Computed values

When (cyclopentadienyl)tris(dimethylamido)hafnium adsorbed on a full inhibitor layer of acetylacetone (enol) (bound by Hacac + OH* → C5H7O2* + H2O; 3.3 per nm²), less one molecule per cell, on OH-terminated amorphous HfO2 (6.7 OH nm⁻²) (1.19 nm² periodic slab, gas held at 10 Pa) is calculated with transition-state theory on optB88-vdW//r2SCAN+rVV10 (remark: not checked against measurements; one patch of a glass that a learned potential made; with estimated vibrations), the lg θ_eq for molecular adsorption at 250 °C, with no reactions considered is -6.7.